Formula  Space group  Theory  Number of electrons in occupied 4d states per Rh atom  Rhodium 4d band centre (filled states only, Fermi level at zero) [eV]  Number of electrons in occupied 5s states per Sb atom  Antimony 5s band centre (filled states only, Fermi level at zero) [eV]  Number of electrons in occupied 5p states per Sb atom  Antimony 5p band centre (filled states only, Fermi level at zero) [eV]
SrRh₂Sb  R3̄m  r2SCAN  8.7  -2.16  1.6  -10.41  3.6  -3.86